When a V_Ba⁰ center (site 1 of 2) in Ba3 O9 Ta1 Ti2 (P-3m1, trigonal) (30-atom supercell, elemental reference states) is calculated with MACE-MPA-0 (machine-learned potential), the E_f is 3.6 eV.